| crystal | symmetry | system | functional | remark | result |
|---|---|---|---|---|---|
| LaPtSn | Cmc2₁ | - | DFT (r2SCAN) | - | shear modulus G 30 GPa; E 81 GPa |
| RbAg₂VS₄ | Ama2 | - | hybrid DFT (HSE06) | - | calculated minimum direct band gap 2.00 eV |
| ordered Sn₀.₅Ge₀.₅S | Pm | - | optB86b-vdW | - | net magnetic moment μ 0.00 μB per atom |
| FeAsTe | P21/c | no spin | DFT (r2SCAN) | - | V/N 17.9 Å³/atom |
| RbPaF6 | Fm-3m | - | hybrid DFT (HSE06) | - | calculated band-gap energy 7.02 eV |
| Al2B2C | P63/mmc | - | DFT (r2SCAN) | - | V/N 9.0 Å³/atom |
| Fe₂VO₅ | C2/m | - | r2SCAN+rVV10 | - | ΔEf -2.01 eV per atom |
| NaGa₄Br₅ | Cmcm | - | r2SCAN+rVV10 | - | V/N 27.0 Å³/atom |
| Li2PbO3 | Immm | - | DFT (r2SCAN) | - | crystal density 7.02 g/cm^3; atomization energy per atom 3.99 eV per atom |
| SrCm₂HfO₆ | P2₁/c | - | hybrid DFT (HSE06) | - | calculated band-gap energy 5.13 eV |
| Ag₂NiO₂ | C2/m | - | DFT-PBE | - | net magnetic moment μ 0.00 μB per atom |
| FeB₂O₄ | R3̄ | - | r2SCAN+U | - | B0 225 GPa |
| Tl₂CrBr₄ | Cmce | - | r2SCAN+rVV10 fit to orders, Monte Carlo | - | Curie temperature from energy mapping 303 K |
| CsKSnI₆ | I4̄ | - | r2SCAN+rVV10 | - | E_hull (compound itself excluded from the hull) 12 meV atom⁻¹ |
| cubic mercuric fluoride | - | - | G₀W₀@r2SCAN (with r2SCAN's spin-orbit coupling added) | - | calculated lowest direct energy gap at the G0W0 level including spin–orbit interaction 3.28 eV; lowest direct bandgap relative to the fundamental bandgap (one-shot GW with spin-orbit interaction) 0.00 eV |
| Nb6Co8Be8Al7 | Fm-3m | - | DFT-PBEsol | - | net magnetic moment μ 0.00 μB per atom |
| PbMn₂O₆ | P3̄1m | - | r2SCAN+U | - | V/N 10.7 Å³/atom |
| Ga2TiI6 | P21/c | - | r2SCAN+D4 | - | ΔEf -0.62 eV per atom |
| CsCuCl₂ | Cmcm | - | DFT (r2SCAN) | - | crystal density 4.10 g/cm^3; E_hull (compound itself excluded from the hull) 36 meV atom⁻¹; atomization energy per atom 3.22 eV per atom |
| K₂Mo₅O₁₅ | C2/m | - | r2SCAN+rVV10 | - | ΔEf -2.19 eV per atom |
| ZrMoP | Pnma | - | DFT (r2SCAN) | - | net magnetic moment μ 0.00 μB per atom |
| Ca₃SbCl₃ | Pm3̄m | - | hybrid DFT (HSE06) | - | calculated minimum direct band gap 2.68 eV |
| PtIn | C2/m | - | the RPA on formation and cohesion (on PBEsol's orbitals) | from fcc In | formation energy E_f at the RPA level -0.53 eV per atom |
| CaIr₄Zn₂Ge₂ | Immm | - | DFT (r2SCAN) | - | shear modulus G 58 GPa; E 157 GPa |
| lutetium oxyhydride | Pnma | - | r2SCAN+rVV10 | - | V/N 11.1 Å³/atom |
| Ba₄Cu₃ReO₁₂ | R3̄m | - | DFT-PBEsol | - | V/N 13.1 Å³/atom |
| Na3Cu4O8 | P-1 | - | DFT (r2SCAN) | - | calculated band-gap energy 0.00 eV |
| Na3ReO5 | P3121 | - | hybrid DFT (HSE06) | - | calculated minimum direct band gap 4.11 eV; calculated band gap with SOC 4.05 eV; crystal density 4.61 g/cm^3; E_hull (compound itself excluded from the hull) -20 meV atom⁻¹ |
| SrNi3Rh2Sb3 | Cmcm | - | DFT-PBE | - | V/N 19.3 Å³/atom |
| RaThF₆ | R3̄c | - | hybrid DFT (HSE06) | - | calculated band-gap energy 8.34 eV |
| As₂SO₆ | P2₁2₁2 | - | hybrid DFT (HSE06) | - | calculated minimum direct band gap 6.01 eV |
| magnesium thioaluminate | I4̄ | - | HSEsol | - | net magnetic moment μ 0.00 μB per atom |